DFT results

formula	symmetry	theory	remark	result
orthorhombic YbMgAu	Pnma, orthorhombic	r2SCAN	-	elastic constant (C11) 90.3 GPa; elastic constant (C12) 54.3 GPa; elastic constant (C13) 37.8 GPa; elastic constant (C22) 85.7 GPa; elastic constant (C23) 53.2 GPa; elastic constant (C33) 94.0 GPa
triclinic Na$_{6}$Mo$_{10}$O$_{33}$	P-1, triclinic	r2SCAN	-	mean Bader charge (Na) 0.91 e; mean Bader charge (Mo) 2.79 e; mean Bader charge (O) -1.01 e
YV2B6	P6/mmm	r2SCAN	-	absorption of a small sphere in water (400 to 700 nm) 14 μm²/μm³; absorption of a small sphere in water (700 to 1350 nm) 4.6 μm²/μm³
monoclinic Sr$_{3}$CaPd	C2/m, monoclinic	r2SCAN	-	plasma frequency 2.17 eV; rms Fermi velocity 3.37 ×10⁵ m/s; resistivity times mean free path 38.5 ×10⁻¹⁶ Ω m²; lowest plasma frequency 1.82 eV; highest plasma frequency 2.37 eV; resistivity times mean free path along best axis 32.8 ×10⁻¹⁶ Ω m²
orthorhombic ScZrB$_{4}$	Immm, orthorhombic	r2SCAN	-	nearest neighbours (B–B) 1.82 Å; nearest neighbours (Sc–B) 2.53 Å; nearest neighbours (Zr–B) 2.54 Å
Cs2AgCl5	I4mm	r²SCAN+rVV10	-	field gradient Vzz (Cs) 6.84 ×10²¹ V/m²; field gradient's asymmetry (Cs) 0.12; quadrupole coupling size (Cs) 0.567 MHz; highest NQR line (Cs) 0.121 MHz; field gradient Vzz (Ag) -11.1 ×10²¹ V/m²; field gradient's asymmetry (Ag) 0.00
cubic HfFePtAl	F-43m, cubic	r²SCAN + SOC	-	magnetic anisotropy constant -3.10 MJ/m³; magnetic anisotropy energy -1.2 meV per magnetic atom
cubic KY$_{3}$F$_{10}$	-	r2SCAN	-	mean Bader basin volume (K) 19.3 Å³; mean Bader basin volume (Y) 11.6 Å³; mean Bader basin volume (F) 13.7 Å³
tetragonal Tl$_{2}$AgCu$_{2}$F$_{7}$	I4/mmm, tetragonal	r²SCAN+U	-	field gradient Vzz (Tl) -0.39 ×10²¹ V/m²; field gradient's asymmetry (Tl) 0.00; field gradient Vzz (Ag) 0.36 ×10²¹ V/m²; field gradient's asymmetry (Ag) 0.00; field gradient Vzz (Cu) 28.3 ×10²¹ V/m²; field gradient's asymmetry (Cu) 0.00
Cs2KV2F7	I4/mmm	HSE06	-	calculated least direct gap 3.63 eV
triclinic ZnGa$_{2}$Te$_{3}$Se	P1, triclinic	r²SCAN+rVV10	-	mean Bader basin volume (Zn) 16.5 Å³; mean Bader basin volume (Ga) 17.1 Å³; mean Bader basin volume (Te) 38.7 Å³; mean Bader basin volume (Se) 32.6 Å³
Cu3GeTe4	Pmn21	r²SCAN+rVV10	-	volume 26 Å³ per atom
AuNi₂MnN	P4/mmm	r2SCAN	-	absorption of a small sphere in water (400 to 700 nm) 15 μm²/μm³; absorption of a small sphere in water (700 to 1350 nm) 5.5 μm²/μm³
monoclinic SrAuTeO$_{6}$	C2, monoclinic	r2SCAN	-	mean spins with what they induce (Au) 1 μB
rhombohedral ZnGa$_{4}$As$_{4}$S	R3m, rhombohedral	r²SCAN shifted to the HSE06 gap	-	calculated onset above band gap 0.13 eV; onset of direct absorption at 10 per μm 2.76 eV; direct absorption at 589 nm 3.7 per μm; efficiency of an ideal solar cell 0.5 μm thick by direct absorption 27.9 %
monoclinic Au$_{3}$GeP$_{7}$	P2$_{1}$/m, monoclinic	r2SCAN	-	states at Fermi level with spin-orbit coupling 0.07 per eV per atom
orthorhombic PbFeO(BO$_{3}$)	Pnma, orthorhombic	r²SCAN+U	-	gap slope with pressure -6.4 meV/GPa; calculated gap slope with log volume 0.38 eV; calculated least direct gap slope with log volume 0.57 eV; log moment slope with log volume 0.03; hydrostatic bulk modulus 59.8 GPa
orthorhombic C$_{7}$H$_{7}$CuINO	P2$_{1}$2$_{1}$2$_{1}$, orthorhombic	r2SCAN	-	r2SCAN gap without the coupling 0.66 eV
orthorhombic Ba$_{2}$GeSe$_{4}$	Ama2, orthorhombic	r²SCAN+rVV10 shifted to the HSE06 gap	-	onset of direct absorption at 1 per μm 3.30 eV; calculated onset above band gap 0.56 eV; onset of direct absorption at 10 per μm 3.46 eV; direct absorption at 589 nm 0.00 per μm; efficiency of an ideal solar cell 0.5 μm thick by direct absorption 2.0 %
orthorhombic Y$_{5}$PdIn$_{2}$	Pbam, orthorhombic	r2SCAN	-	permittivity at 633 nm (ε1) -4.8; permittivity at 633 nm (ε2) 14
tetragonal CoRh$_{2}$Al$_{4}$	P4/mmm, tetragonal	r2SCAN	-	plasma frequency 4.70 eV; rms Fermi velocity 5.63 ×10⁵ m/s; resistivity times mean free path 13.4 ×10⁻¹⁶ Ω m²; lowest plasma frequency 3.76 eV; highest plasma frequency 5.11 eV; resistivity times mean free path along best axis 11.8 ×10⁻¹⁶ Ω m²
C12H10N2PtS2	C2/c	r²SCAN+rVV10	-	formation energy 0.0 eV per atom
monoclinic potassium dibromotetranitroplatinate(IV)	P2$_{1}$/c, monoclinic	r2SCAN	-	electrons per atom (filled shells, K 3p) 6.0; band centre from the valence band top (filled shells, K 3p) -11.54 eV; electrons per atom (filled shells, Pt 5d) 8.3; band centre from the valence band top (filled shells, Pt 5d) -3.42 eV; electrons per atom (filled shells, N 2p) 2.5; band centre from the valence band top (filled shells, N 2p) -7.56 eV
Ti4PtN2	Cmcm	r2SCAN	-	formation energy -1.5 eV per atom
monoclinic Sn$_{4}$SiTe$_{6}$	Cc, monoclinic	r²SCAN+rVV10	-	electron mass (at 2° from the normal to the ab plane) 0.74 m_e; electron mass (at 2° from a) 1.1 m_e; electron mass (along b) 1.5 m_e
orthorhombic LaNiAs$_{2}$	Cmcm, orthorhombic	r2SCAN	metallic, and in good metals electrons carry most of the heat	bulk over shear modulus 2.51; longitudinal sound speed 4.55 km/s; transverse sound speed 2.32 km/s; mean sound speed 2.60 km/s; Debye temperature 286 K; minimum lattice thermal conductivity 0.70 W/(m K)
CaTc2O8	P-3m1	r²SCAN+rVV10 shifted to the HSE06 gap	-	refractive index at 589 nm (across c) 2.10; refractive index at 589 nm (along c) 2.11
CeTiO3Cl	C2/m	r²SCAN+U	-	electrons per atom (filled shells, Ce 5d) 1.2; band centre from the valence band top (filled shells, Ce 5d) -5.03 eV; electrons per atom (filled shells, Ce 4f) 1.2; band centre from the valence band top (filled shells, Ce 4f) -0.41 eV; electrons per atom (filled shells, Ti 3d) 1.9; band centre from the valence band top (filled shells, Ti 3d) -5.41 eV
trigonal LiCaBiF$_{6}$	P-31c, trigonal	r2SCAN	-	calculated least direct gap 5.68 eV; calculated band gap with spin-orbit coupling 4.67 eV
orthorhombic RuCuAl$_{2}$	Cmme, orthorhombic	r2SCAN	-	quadrupole coupling size (Cu) 10.4 MHz; highest NQR line (Cu) 5.33 MHz
FrTmO2	P63/mmc	r²SCAN shifted to the HSE06 gap	-	refractive index at long wavelengths 1.98; electronic permittivity 3.91; refractive index at 589 nm 2.01; birefringence at long wavelengths 0.070; birefringence at 589 nm 0.068; Abbe number 37
tetragonal Sr$_{6}$InAl	I4/mmm, tetragonal	r2SCAN	-	mean Bader charge (Sr) 0.66 e; mean Bader charge (In) -2.00 e; mean Bader charge (Al) -1.96 e